First-principles data

compound & space group & functional & states at the Fermi level [per eV per atom] \\
\hline
MnNbPdSe4 & Cm, monoclinic & DFT (r2SCAN) & 0.47 \\
ScZr2Rh & Immm & DFT (r2SCAN) & 0.80 \\